First-principles data

- the reaction Mo(NH)F4* + H* → Mo(NH)F3* + HF* on Mo/N-terminated β-Mo2N(001): optB88-vdW//rev-vdW-DF2 (remark: the same calculation in rev-vdW-DF2 missed its lab check; only an estimate, as no saddle converged) reaction barrier referenced to the separately adsorbed reactants 2.05 eV
- perovskite SrTiO3 with 2 Ca for Sr and 2 Hf for Ti in 8 formula units, one quasi-random cell, stress-free, space group P1: r2SCAN+rVV10 (remark: not checked against measurements) ⟨Hf–X⟩ bond length 2.056 angstrom, shortest Hf–X bond (X = any bonded atom) 2.014 angstrom, effective number of nearest neighbors around Hf 6, greatest distance of any Hf atom from its ideal site 0.05 angstrom, greatest distance of any O atom from its ideal site 0.55 angstrom
- phosphorus replacing one host atom in the outermost plane of the ruthenium (10-11) surface: RPBE on rescaled rev-vdW-DF2 geometries (remark: the same calculation in rev-vdW-DF2 missed its lab check on pure metals) energy change on replacing one ruthenium atom with phosphorus drawn from gaseous PH3 less 3/2 H2, the removed atom going to solid ruthenium -1.58 eV, E_segr from a like site at 4.4 Å depth to this site (negative if exothermic) -2.23 eV
- freestanding (10-10)-oriented film of wurtzite ZnO (P63mc, 6 cation layers thick), 2×1 cell, bare faces, 1 gallium in place of zinc and 1 nitrogen in place of oxygen per 34 Å² cell, dopants in the second cation layer: r2SCAN on r2SCAN+rVV10 geometries (remark: the same calculation in r2SCAN+rVV10 missed its lab check) segregation energy of Ga from the film's middle, negative if favorable -0.100 eV per Ga
- rutile TiO2 supercell (16 formula units) with 1 P substituting for Ti and 1 N for O, most stable configuration found, fully relaxed cell, monoclinic Cm, parent rutile axes with a ≤ b, monodomain, constant strain, T = 0 K: PBEsol (remark: the same calculation in r2SCAN+rVV10 missed its lab check; the rutile cell is partly reconstructed; the rutile cell can't hold a distortion that may lower it; the cell is polar, so this may be a frozen ferroelectric's response; undoped rutile TiO2 comes out much too soft) c-axis large-signal dielectric constant κ for a ±1 MV/cm field swing 175, c-axis induced polarization at E = 1 MV/cm 15.36 μC cm⁻², Wst (1 MV/cm, E ∥ c) 7.24 J/cm³
- amorphous In-Zn oxide (In:Zn = 1:2), O atom (bonded to 2 In and 2 Zn; 3.31 Å from the defect) at an O vacancy (charge +2; the missing O was bonded to 3 Zn; nearest metals Zn at 2.1 Å, Zn at 2.2 Å, Zn at 2.8 Å, Zn at 2.8 Å and Zn at 3.2 Å): r2SCAN (remark: not checked against measurements; a learned potential made the glass; without the cell's charged background, about 0.2 eV higher per unit of positive charge; with the core hole its sign may differ) initial-state O 1s core-level shift (CLS) from the mean O binding energy in the defect-free film 0.59 eV, O 1s binding energy shift without final-state effects, relative to the same atom in the absence of the defect 0.28 eV
- monoclinic ZrO2, defect pair of Sc on the Zr site and a vacancy on the O sublattice, minimum-energy configuration at every charge state: HSE06 (remark: the supercell may bias an open shell's anisotropy; not checked against measurements) lowest eigenvalue of the elastic dipole tensor in charge state 0 (positive for lattice expansion) -4.7 eV, intermediate principal elastic dipole component, charge 0 (sign convention: positive = expansive) -2.8 eV, elastic dipole tensor, max. principal value (q = 0, > 0 for expansion) -0.4 eV
- adsorbate-free β-Si3N4(0001), C atom (bonded to 3 H and C; 2.3 Å above the adsorbate-free surface's top heavy atom) of intact adsorbed SiH2(NHtBu)2, at a coverage of 0.67/nm²: HSE06 ΔSCF on r2SCAN+rVV10 geometries (remark: its lab check passed, but had no case like this; the surface is metastable, as it has a lower form; partly dissociated, with a bond stretched by over 18%; at best metastable, as a reacted form is lower) C 1s binding energy (referenced to the vacuum level of the adsorbate-free surface, calibrated to one measured line) 289.65 eV